* Al2AsIn2N3 (space group P3m1): rev-vdW-DF2 cell volume per atom 16.0 Å^3/atom
* Ge6Si5Ta (space group P-4m2), P = 4 GPa: GFN1-xTB (tight binding) cell volume per atom 21.8 Å^3/atom
* Co7O9Sr (space group P4/mmm): PBE+U cell volume per atom 10.6 Å^3/atom
* W2MoO9 (space group Cmmm), +2% biaxial strain in the (010) plane: PET-MAD-S 1.6 (machine-learned potential) cell volume per atom 15.4 Å^3/atom
* Mg2ZnO3 (space group P-3m1), -3% uniaxial strain along [0001]: rigid-ion Morse (force field) cell volume per atom 9.2 Å^3/atom
* Fe2W (space group P63/mmc): EAM (force field) cell volume per atom 12.8 Å^3/atom
* ordered MgS0.5Se0.5 (space group P-4m2), -1% (001) biaxial strain: MACE-MPA-0+D3(BJ) (machine-learned potential) cell volume per atom 24.2 Å^3/atom
* layered LiMoO2 (space group R-3m): AM05 cell volume per atom 8.9 Å^3/atom